{"compound": "α-quartz SiO2", "space_group": "P3221, trigonal", "system": "Tc-on-Si substitution, Q = -1, S = 2, ~C2", "method": "PBEsol on HSE06 geometries", "sum of O atomic spin populations [electrons]": 0.81, "sum of Si atomic spin populations [electrons]": 0.07, "sum of Tc atomic spin populations [electrons]": 3.11}